Calculated properties

When MoI adsorbed on Mo(111) is calculated with rev-vdW-DF2, the shortest bond from adsorbate Mo to surface Mo is 2.41 angstrom, the shortest I-Mo distance (adsorbate I, surface Mo) is 2.88 angstrom and the length of the Mo–I bond in the adsorbed state is 3.01 angstrom.